First-principles data

Formula  Space group  Functional  Remark  E_mix (ref. Si₃N₄ and Ge₃N₄, both P63/m) [meV/atom]
Si₃Ge₃N₈  Pm  LDA  doubtful: it includes the strain energy of another functional's geometry  14.69